First-principles data

Within PBEsol, CsCl-type ZrCu (+3% uniaxial strain along [111]) is found to have a V/N of 17 Å^3/atom.
Sn₄LaSr [#10] was studied in r2SCAN (remark: doubtful), where its DOS near EF (about ±0.2 eV) equals 0.474 states/eV per atom.
Cr₂Ti₂HfN₅ [#160] (-3.6% biaxial strain in the (10-10) plane) was studied in TASK, where its DOS near EF (about ±0.2 eV) equals 0.277 states/eV per atom, its spin polarization near the Fermi level equals -1.23 % and its maximum site-projected spin moment equals 2.840 μB.
NbW2CN2 [Amm2] (-2% uniaxial strain along [100]) was studied in r2SCAN, where its V/N equals 10 Å^3/atom.
CrVTi₃N₅ [#160] (-1% biaxial strain in the (0001) plane) was studied in PBEsol, where its DOS near EF (about ±0.2 eV) equals 0.485 states/eV per atom, its spin polarization near the Fermi level equals 5.52 %, its maximum site-projected spin moment equals 1.894 μB, its strain energy equals 3.237 meV/atom and its mean in-plane normal stress in the tension-positive convention equals -5.836 GPa.
Ti₂Zr₃S₇Se₃ [#156] was studied in r2SCAN+D3(BJ), where its ΔEf equals -1.6 eV atom⁻¹.
Within r2SCAN, Al3In2N5 [Immm] (remark: doubtful) is found to have a CBM effective mass of 0.23 m_e.
Within r2SCAN, Co₃N [#182] (-0.8% biaxial strain in the (10-10) plane) (remark: doubtful) is found to have a strain energy of 1.416 meV/atom and a mean in-plane normal stress in the tension-positive convention of -2.977 GPa.
Within vdW-DF2, Hf3ZrAs4O2 [Amm2] is found to have a DOS near EF (about ±0.2 eV) of 0.135 states/eV per atom.
antiperovskite Li₃SeH was studied in MS2, where its calculated smallest valence-to-conduction band gap at the same k-point equals 4.686 eV.
Within PBEsol+DMFT, α-MoNiO₄ (+0.8% biaxial strain in the (001) plane) is found to have a largest paramagnetic-state d-shell local moment at long times of 1.847 μB and a maximum short-time (τ = 0) d-shell moment of 1.897 μB.
KO₂I [#15] was studied in HSE06+BSE, where its ground-state direct-exciton binding energy equals 1.516 eV.